Formula & Space group & Functional & Stiffness matrix element C33 [GPa] & Stiffness matrix element C44 [GPa] & Stiffness matrix element C66 [GPa] & measured \\
\hline
Y$_3$Al$_5$O$_{12}$ garnet & - & r2SCAN & 336 & 114 & 114 & C44 113.7 GPa (cubic, single crystal, 298 K) \\
Rb2CuCl4 & Cmce & optB88-vdW & 31.4 & 14.5 & 4.1 & - \\
C15 ZrCr$_2$ & - & optB88-vdW & 243 & 51.4 & 51.4 & - \\
MgAl$_2$O$_4$ spinel & - & r2SCAN & 287 & 155 & 155 & C44 153 GPa (spinel, single crystal) \\